Calculated properties

* D0a MoNi₃, (110)-oriented top face, current direction [001], single-crystalline, specularity p = 0, a axis shorter than b: r2SCAN + a Boltzmann size-effect model (remark: not checked against measurements; its bulk resistivity comes from a calculation that missed its lab check) ρ_film (5 nm, 295 K) 100 μΩ·cm, ρ_film (10 nm, 295 K) 77.7 μΩ·cm, ρ_film (20 nm, 295 K) 66.9 μΩ·cm
* AuAl (P21/m), (001) top surface, current along [010], single crystal with fully diffuse surfaces: r2SCAN + a Boltzmann size-effect model (remark: not checked against measurements; its bulk resistivity comes from a calculation that missed its lab check) ρ_film (5 nm, 295 K) 25.1 μΩ·cm, ρ_film (10 nm, 295 K) 20.1 μΩ·cm, ρ_film (20 nm, 295 K) 17.3 μΩ·cm
* Mo (Im-3m), averaged over orientations, single crystal with fully diffuse surfaces: r2SCAN + a Boltzmann size-effect model ρ_film (5 nm, 295 K) 11.3 μΩ·cm, ρ_film (10 nm, 295 K) 8.42 μΩ·cm, ρ_film (20 nm, 295 K) 6.85 μΩ·cm, ρ_film (50 nm, 295 K) 5.88 μΩ·cm
* hcp osmium, monocrystalline with (101̄0) top facet, current flow along [1̄21̄0], zero surface specularity: r2SCAN + a Boltzmann size-effect model ρ_film (5 nm, 295 K) 12.9 μΩ·cm, ρ_film (10 nm, 295 K) 10.9 μΩ·cm, ρ_film (20 nm, 295 K) 9.66 μΩ·cm
* W2CoB2 (Immm), (101) top surface, current in that plane and perpendicular to [11-1], single crystal with fully diffuse surfaces: r2SCAN + a Boltzmann size-effect model (remark: not checked against measurements; its bulk resistivity comes from a calculation that missed its lab check) ρ_film (5 nm, 295 K) 25.5 μΩ·cm, ρ_film (10 nm, 295 K) 20.6 μΩ·cm, ρ_film (20 nm, 295 K) 18.2 μΩ·cm
* beta-MoB (Cmcm), (010) top surface, current in that plane and perpendicular to [001], single crystal with fully diffuse surfaces: r2SCAN + a Boltzmann size-effect model (remark: not checked against measurements; its bulk resistivity comes from a calculation that missed its lab check) ρ_film (5 nm, 295 K) 25.4 μΩ·cm, ρ_film (10 nm, 295 K) 20.7 μΩ·cm, ρ_film (20 nm, 295 K) 18.4 μΩ·cm
* CrB-type scandium monosilicide, monocrystalline with (111) top facet, current flow along [11̄0], zero surface specularity: r2SCAN + a Boltzmann size-effect model (remark: not checked against measurements; its bulk resistivity comes from a calculation that missed its lab check) ρ_film (5 nm, 295 K) 74.5 μΩ·cm, ρ_film (10 nm, 295 K) 53.3 μΩ·cm, ρ_film (20 nm, 295 K) 42.4 μΩ·cm
* gold (No. 225), grain-boundary-free, perfectly rough surfaces (p = 0), orientationally averaged: r2SCAN + SOC + a Boltzmann size-effect model ρ_film (5 nm, 295 K) 10.6 μΩ·cm, ρ_film (10 nm, 295 K) 7.20 μΩ·cm, ρ_film (20 nm, 295 K) 5.29 μΩ·cm, ρ_film (50 nm, 295 K) 4.04 μΩ·cm